Simulation summary

Q: What does DFT (PBEsol) give for cubic GaSb [F-43m] (uniaxial tension along [100] superimposed on a constant hydrostatic tensile stress of 2 GPa, other stress components relaxed, stress and strain relative to the hydrostatic state) (remark: not checked against measurements)?
A: The ideal tensile strength (first maximum of the true stress) is 10.6 GPa and the critical engineering strain εc at peak tensile stress is 27.5 %.

Task: estimate the DD-PBE0 on HSE06 geometries result for the vacancy–phosphorus complex (v_O–P_Si) in zircon-type HfSiO4 (charge 0, spin 1/2, about Cs symmetry, nucleus: Hf with 7 O at 2.11 to 2.26 Å, with the most spin) (remark: this charge is never the stable one).
Answer: net spin within the atom's Voronoi cell 0.358 electrons

Q: What does r²SCAN on HSE06 geometries give for the germanium–germanium complex (Ge_Al–Ge_Al) in corundum (Al2O3) (charge -1, spin 1/2, about C1 symmetry, nucleus: O with 3 Al at 1.81 to 1.97 Å and 1 Ge at 1.97 Å, 1.97 Å from the atom with the most spin) (remark: this charge is never the stable one)?
A: The ¹⁷O quadrupole coupling constant is 2.33 MHz and the net spin within the atom's Voronoi cell is 0.109 electrons.

Task: estimate the rev-vdW-DF2 result for the band of the Si-O stretch of OH bonded to Si (mixed with the bend of OH bonded to Si; motion of the slab's own bonds; 8 modes per cell) at the reacting site before the step In-O-H* + HfCl4 → In-O-HfCl3* + HCl (earlier: InMe3 binds at O-H and loses Me as CH4, then H2O replaces the grafted group's Me with OH, releasing CH4 (twice)) on α-cristobalite SiO2(101) with 4.9 single silanols per nm² (1.6 nm² cell).
Answer: mean length of the bonds involved in the stretch 1.636 Å

Task: estimate the ωB97X-D3(BJ) result for the encounter complex in the gas-phase protolytic reaction of Al(CH3O)Cl2 with CH3OH yielding Al(CH3O)2Cl and HCl (spin multiplicity 1).
Answer: S − ΣS(free reactants) at 298 K, 1 bar -157.3 J/(mol K) and sum of Hirshfeld charges on the atoms of the first reactant -0.33 e

Task: estimate the harmonic transition-state theory on optB88-vdW//rev-vdW-DF2 result for the reaction Co(tmeda)Cl2* → CoCl2* + tmeda* on Si-terminated CoSi2(111) precovered with 8.1 H per nm² (1.49 nm² cell, tmeda: tetramethylethylenediamine) (remark: the same calculation in rev-vdW-DF2 missed its lab check on clean surfaces' barriers; the layer has a lower arrangement that the search missed; may be too fast, as any rise to the separated fragments isn't counted).
Answer: base-10 logarithm of the reaction probability per incident gas molecule at 300 °C, if not blocked by the layer 0.0

Q: What does r²SCAN+rVV10 give for the reaction Ni* + 2 F* + 2 H(Me2amd)(g) → Ni vacancy + Ni(Me2amd)2(g) + 2 HF(g) (Me2amd = N,N'-dimethylacetamidinate) at a top Ni atom (originally bonded to 5 F) on NiF2(110) (1.20 nm² cell) (remark: this method missed its lab check on which materials etch)?
A: The net reaction energy per atom removed is 4.81 eV.

Task: estimate the DD-RSH-CAM result for As on Zn's site in zinc-blende ZnS [F-43m].
Answer: E(+1/0) - E_VBM 2.43 eV, E_CBM - E(+1/0) 1.66 eV, E(0/−1) - E_VBM 3.15 eV and E_CBM - E(0/−1) 0.94 eV

Q: What does rev-vdW-DF2 give for the reaction Hf(NH3)I4* → Hf(NH2)(HI)I3* on Hf/N-terminated HfN(100)?
A: The r(N···H) of the scissile bond in the transition structure is 1.61 Å, the r(I···H) of the newly forming bond in the transition structure is 1.78 Å, the TS imaginary mode frequency with a frozen slab (absolute value) is 181 1/cm, the transition-state net Bader charge of the adsorbate is -0.83 e and the ΔE_ZPE‡ for the forward reaction is -0.19 eV.

Q: What does rev-vdW-DF2 give for the elementary step HCHO* → HCO* + H* on PF3-covered Mo(110) with 3.6 preadsorbed PF3 per nm² (slab cell with a surface area of 1.12 nm²) (remark: this method missed its lab check on clean surfaces' barriers)?
A: The intrinsic activation energy of the surface step, from the adsorbed reactant is 0.41 eV, the activation energy of the reverse reaction from the separately adsorbed products is 0.82 eV and the ΔEa,app (covered − clean), with gas-phase reference states is -0.06 eV.

Q: What does rev-vdW-DF2 give for RuH(PF3)4(a) → RuH(PF3)3(a) + PF3(a), RuAl(110), Al/Ru termination (remark: this method missed its lab check; a lower path, on which other bonds change too, may exist)?
A: The intrinsic activation energy of the surface step, from the adsorbed reactant is 0.37 eV.

Task: estimate the HSE06 at r²SCAN's lattice result for the carbon–boron complex (C_Si–B_Si) in zinc blende SiC (3C polytype, charge 0, Cs symmetry, local vibrational mode: the highest of 6, mostly of atoms other than the defect's C and B, in a phonon gap) (remark: its lab check passed, but had no case like this).
Answer: harmonic frequency 722 1/cm

Q: What does PBEsol on HSE06 geometries give for the titanium–gallium complex (Ti_Mg–Ga_Mg) in MgO (-1 charge state, total spin 1, close to C2v)?
A: The summed spin population Σρ(Ga) is 0.00 electrons, the summed spin population Σρ(Mg) is 0.12 electrons, the summed spin population Σρ(O) is 0.28 electrons and the summed spin population Σρ(Ti) is 1.60 electrons.

Task: estimate the r2SCAN meta-GGA result for a Zn atom (bonded to 4 O; 3.54 Å from the defect) at two interstitial H from a split H2 (charge 0; as one H on metal and a hydroxyl; the metals nearest to either H are Zn at 1.8 Å, In at 2.0 Å, Zn at 2.5 Å, In at 2.6 Å and In at 2.6 Å) in amorphous In-Zn-O with In:Zn = 2:1 (remark: such values missed their lab check; a learned potential made the glass).
Answer: C_Q(⁶⁷Zn) 17.3 MHz and electric-field-gradient (EFG) asymmetry η 0.86

Q: What does RPBE give for Si diffusion along the Σ13 (31-40)[0001] symmetric tilt grain boundary in hcp Ru (remark: the same calculation in r2SCAN missed its lab check)?
A: The activation energy Q for diffusion parallel to [0001], incl. any defect formation is 2.52 eV, the activation energy Q for diffusion parallel to [5-720], incl. any defect formation is 3.20 eV, the activation energy in the easiest direction minus the bulk value is -1.49 eV and the difference between grain-boundary and bulk activation energies plus segregation energy (lowest-barrier direction) is -2.86 eV.

Q: What does rev-vdW-DF2 on r²SCAN+rVV10 geometries give for one CO molecule in GeS2 in the amorphous state (remark: not checked against measurements; a learned potential made the glass)?
A: The median lowest-site insertion energy E_ins (5 cells, free-gas reference, negative = bound) is -0.26 eV.

Task: estimate the transition-state theory on r²SCAN+rVV10 result for the reaction Ga-N-H* + AlCl3 → Ga-N-AlCl2* + HCl (next cycle's ligand exchange; following N-H* + GaMe3 → N-GaMe2* + CH4 and then N-GaMe2* + NH3 → N-GaMe(NH2)* + CH4 and then N-GaMe(NH2)* + NH3 → N-Ga(NH2)2* + CH4; the grafted Ga is bonded to one N and one NH2 of the surface) on β-Si3N4(0001) terminated with 6.0 NH2 and 6.0 NH groups per nm² (A_cell = 1.50 nm²) (remark: this method missed its lab check on barriers; a higher saddle may lie on the way; other bonds change too; the products lie above the transition state).
Answer: log10 surface reaction rate constant (s⁻¹, from the adsorbed state, 100 °C) 6.3, log10 surface reaction rate constant (s⁻¹, from the adsorbed state, 200 °C) 7.8, log10 surface reaction rate constant (s⁻¹, from the adsorbed state, 300 °C) 8.8 and log10 surface reaction rate constant (s⁻¹, from the adsorbed state, 400 °C) 9.5

Q: What does r2SCAN meta-GGA give for Cd-doped wurtzite ZnS with Cd on 33.3% of cation sites (stress-free, single Zn32Cd16S48 special quasirandom structure, collective polarization reversal through the hexagonal-BN-like intermediate) (remark: the same calculation in r2SCAN+rVV10 missed its lab check; real films switch at far lower fields)?
A: The forward intrinsic coercive field (maximum-slope estimate from the switching path) is 30.4 MV/cm and the theoretical intrinsic coercivity from the steepest slope of the polarization-reversal path, backward is 30.6 MV/cm.

Task: estimate the r²SCAN-D4//ωB97X-D3(BJ) result for the homogeneous gas reaction IrH(CO)4 + SiF2 → Ir(SiHF2)(CO)4 (bond insertion) (remark: the same calculation in ωB97M-V missed its lab check on transition metals' reaction enthalpies).
Answer: ΔrH(298 K) -193.4 kJ/mol

Task: estimate the LAK on r²SCAN geometries result for α-Ga2O3 (R-3c) with Ce on 1.56% of the Ga sites (6.5×10²⁰ cm⁻³) (periodic array of neutral dopants, at the undoped r2SCAN lattice, no spin-orbit coupling) (remark: not checked against measurements; dopant states pin the Fermi level, so the carrier count is an estimate).
Answer: Fermi level position above the conduction band edge of the undoped host in the rigid-band approximation (RBA) at the same electron count 0.257 eV and density of states at the Fermi energy for a rigid-band model of the pristine host with equal electron density 5.3e+20 per eV per cm³

Task: estimate the PBEsol on r²SCAN+rVV10 geometries result for a free-standing (101) film of 6 cation layers cut from tetragonal (P42/nmc) ZrO2 (indexed on a 3.6 × 3.6 × 5.2 Å cell, with 2 H2O taken up on each face, doped with 2 Y for Zr and 1 O vacancy per 45 Å² cell, dopants in the second cation layer) (remark: not checked against measurements; includes a lasting rearrangement of the host).
Answer: E_sol vs. Y2O3 (bixbyite, consumed) and ZrO2 (monoclinic, released) -0.382 eV per Y

Task: estimate the HSE06 ΔSCF on r²SCAN geometries result for the silicon–silicon complex (Si_B–Si_B) in h-BN [P6_3/mmc] (at the measured lattice, charge 0, atom: Si with 4 N at 1.64 to 1.95 Å, part of the defect) (remark: such values missed their lab check; the frozen core may make Si's shifts 10 to 20% too large).
Answer: Si 2p XPS chemical shift vs. Si on the B site (q = +1) -0.78 eV

Task: estimate the r²SCAN ΔSCF on r²SCAN+rVV10 geometries result for an F atom (bonded to Ga of the surface) of reacted XeF2 (split into Xe (with no bond to the surface), F (on Ga) and F (on As)) on bare, unpassivated (110) In0.5Ga0.5As (adsorbate coverage of 0.69 per nm²) (remark: its lab check passed, but had no case like this; the alloy is an ordered stand-in; other products may be lower).
Answer: F 1s binding energy (referenced to the vacuum level of the adsorbate-free surface, calibrated to one measured line) 688.05 eV

Task: estimate the r2SCAN meta-GGA result for a Ga atom (bonded to 5 O; 2.30 Å from the defect) at an O vacancy holding two H (charge +2; as one H on metal and a hydroxyl; the missing O was bonded to 2 Ga and 1 Zn; nearest metals Ga at 1.8 Å, Ga at 1.9 Å, Zn at 2.6 Å, Ga at 2.9 Å and Ga at 3.7 Å) in amorphous oxide with a metal composition of In:Ga:Zn = 1:4:1 (remark: not checked against measurements; a learned potential made the glass; without the cell's charged background, about 0.2 eV higher per unit of positive charge; with the core hole its sign may differ).
Answer: Ga 1s binding energy shift in the initial-state approximation, relative to the Ga mean in the pristine film 0.24 eV and change in the atom's initial-state Ga 1s binding energy on introducing the defect 0.49 eV

Q: What does r²SCAN+rVV10 give for antipolar orthorhombic (Pbca) ZrO2 with uncompensated vacancies on 3.12% of the O sites (clamped to the polar phase's (001) plane at 0% biaxial strain, in its own lowest orientation, Zr32O62 cell) (remark: not checked against measurements)?
A: The calculated bandgap (counting any defect levels) is 1.33 eV.

Q: What does harmonic transition-state theory on r²SCAN+rVV10//rev-vdW-DF2 give for cleavage of RuCl2(CO)3* into RuCl(CO)3* and Cl* on CsCl-structured RuSi(110) with Ru/Si termination and 4.1 preadsorbed I per nm² (slab cell with a surface area of 0.97 nm²) (remark: the same calculation in rev-vdW-DF2 missed its lab check on clean surfaces' barriers; may be too fast, as any rise to the separated fragments isn't counted)?
A: The log10 of the rate constant of the forward reaction in s⁻¹ at 200 °C is 3.7, the log10 of the rate constant of the forward reaction in s⁻¹ at 300 °C is 5.3 and the log10 of the rate constant of the forward reaction in s⁻¹ at 400 °C is 6.5.

Task: estimate the r2SCAN meta-GGA result for the vacancy–sulfur complex (v_O–S_O) in monoclinic HfO2 (global-minimum configuration found for each charge state) (remark: the supercell may bias an open shell's anisotropy; not checked against measurements).
Answer: lowest eigenvalue of the elastic dipole tensor in charge state +1, with the Fermi level at the VBM (positive for lattice expansion) -2.5 eV, median eigenvalue of Pij for q = +1 and EF = Ev (positive = lattice expansion) 7.7 eV and highest elastic dipole principal value for the defect with charge +1, Fermi level at the top of the valence band (expansion positive) 12.6 eV

Q: What does PBE0-D3(BJ)/SMD//B3LYP-D4 give for the aqueous cleavage of the Si-N bond of Si(OH)3-NH2 (a cluster model of silicon nitride) by HF2⁻ (4 further explicit waters, etchant at 1 mol/L, associative path) (remark: this method missed its lab check)?
A: The Gibbs free energy of the reactant complex relative to the separated reactants at 25 °C is -6.5 kJ/mol, the ΔG‡(TS1) vs. separated reactants (Si–F formation, 25 °C) is 23.5 kJ/mol, the free energy ΔG of the reaction intermediate referenced to infinitely separated reactants (adduct, 25 °C) is -30.7 kJ/mol, the Gibbs energy at 25 °C of the second transition state, where the silicon–nitrogen bond breaks, referenced to infinitely separated reactants is -12.4 kJ/mol and the Gibbs energy ΔG of the post-reactive complex relative to the reactants at infinite separation (25 °C) is -40.8 kJ/mol.

Q: What does r²SCAN+rVV10 give for the etch step ClF3(g) → Cl (on 2 O) + 3 F (each on 1 Ti) (ClF3 breaking its Cl-F bond) on bare tetragonal SrTiO3(001), TiO2-ended (1.21 nm² cell)?
A: The zero-point energy correction to the activation barrier, relative to the adsorbed state is 0.00 eV, the ZPE correction to ETS (referenced to separated reactants) is 0.02 eV, the ZPVE correction to the adsorption energy before reaction is 0.02 eV and the difference in zero-point vibrational energy between the product and the separated reactants is 0.06 eV.

Task: estimate the r2SCAN meta-GGA result for an O atom (bonded to 3 In and 1 Zn; 2.86 Å from the defect) at an O vacancy with one H 3.6 Å away (charge -1; as H on metal; the missing O was bonded to 3 In and 1 Zn; the metals nearest to the vacant site are In at 1.7 Å, In at 2.0 Å, In at 2.3 Å, In at 3.5 Å and In at 3.9 Å) in amorphous oxide with a metal composition of In:Ga:Zn = 10:1:1 (remark: not checked against measurements; a learned potential made the glass; it may ionize in a larger cell; metals trap two of the electrons, and in HSE06 such forms are almost never as stable as charge +1; without the cell's charged background, about 0.2 eV higher per unit of positive charge; with the core hole its sign may differ).
Answer: O 1s binding energy shift in the initial-state approximation, relative to the O mean in the pristine film -0.13 eV and change in the atom's initial-state O 1s binding energy on introducing the defect 0.08 eV

Task: estimate the HISS result for interstitial O near the interface of amorphous SiO2 on amorphous InGaZnO4 (model 2) (1.1 Å from interface 2 in a-SiO2, coordinated by 1 In and 1 O in the +1 charge state and by 3 In in the -2 charge state) (remark: one site in one model; shallow levels aren't counted; includes a wider rearrangement of the stack; the defect moves or rebonds away from this site; its depth differs with its charge).
Answer: stable charge state at the VBM of amorphous InGaZnO4 1 e and equilibrium charge state at EF = EC in a-InGaZnO4 -2 e

Q: What does PBE0-D3(BJ)/SMD//B3LYP-D4 give for the aqueous cleavage of the Si-C bond of Si(OH)2F-CH2SiH3 (a cluster model of SiC or SiCO) by OH⁻ with N(CH3)4⁺ (3 extra explicit H2O, [preassociated etchant] = 1 M, associative mechanism) (remark: this method missed its lab check; the change with temperature is unreliable)?
A: The log10 of the pseudo-first-order Eyring rate constant per bond in s⁻¹ at 80 °C and 1 mol/L preassociated etchant is -4.8.